Computed values

Calculations on the band of the rock of GeH3 bonded to Ge (2 modes per cell) at the reacting site after the step GeH4(g) → GeH3* + H* (at the two atoms of one dimer (bare Si and bare Ge)) on H/Si(001)-(2×1) (fully covered apart from the reacting sites) (2.4 nm² cell) with PBEsol (remark: not checked against measurements; the product may have lower forms; rough, from few k-points) yield an integrated IR absorption intensity per cell, summed over both in-plane polarisations of 4.5 km/mol. Calculations on the band of the antisymmetric C-H stretch of CH3 bonded to C (2 modes per cell) at the reacting site after the step O-H* + Ru(EtCp)(dmpd) → O-Ru(EtCp)* + Hdmpd (dmpd = 2,4-dimethylpentadienyl) on low-cristobalite SiO₂(101) (single-silanol coverage: 4.9 nm⁻²) (1.6 nm² cell) with PBEsol (remark: not checked against measurements; the product may have lower forms) yield an infrared intensity I_⊥ (per cell, field perpendicular to the surface plane) of 2.9 km/mol.